{"compound": "rutile magnesium difluoride", "system": "Er replacing Mg", "method": "HSE06 hybrid DFT", "remark": "a lower state may be missing; the host's gap may be too narrow; this method missed its lab check; 4f levels left out", "trap level Et − Ev (0/+) [eV]": 8.84, "trap depth Ec − Et (0/+) [eV]": 0.63}